Computed values

We ran BEEF-vdW on Sr2PbO4 (I4/mmm) and found that its hole effective mass (harmonic mean over directions) is 1.555 m₀, its modulus of rigidity (Hill average) is 48.63 GPa, its VRH Young's modulus is 123.2 GPa, its stiffness matrix element C11 is 160.2 GPa and its stiffness matrix element C12 is 31.18 GPa.

When C10H10Br4N2Pt (C2/m) is calculated with rVV10 (remark: doubtful), the hole effective mass (harmonic mean over directions) is 2.684 m₀.

We ran LDA (VWN) on Ne (P63/mmc) (remark: doubtful) and found that its hole effective mass (harmonic mean over directions) is 5.667 m₀.

When PoBiBr (P3m1) (+3% uniaxial strain along [11-20]) is calculated with r2SCAN+rVV10, the hole effective mass (harmonic mean over directions) is 0.941 m₀, the median energy of optical transitions is 3.243 eV, the strain energy is 3.635 meV/atom and the uniaxial stress (+ tensile, − compressive) is 1.085 GPa.

We ran GLLB-SC on C6H6N2O4S (Cc) (at 1.5 GPa) (remark: doubtful) and found that its hole effective mass (harmonic mean over directions) is 2.749 m₀.

We ran rev-vdW-DF2 on CBrN (Pmmn) (remark: doubtful) and found that its hole effective mass (harmonic mean over directions) is 1.669 m₀.

We ran SCAN on Mg2Ta2O7 (Fd-3m) and found that its hole effective mass (harmonic mean over directions) is 1.597 m₀.

When C6H10N4O (P-1) (at 1 GPa) is calculated with rVV10 (remark: doubtful), the hole effective mass (harmonic mean over directions) is 3.931 m₀.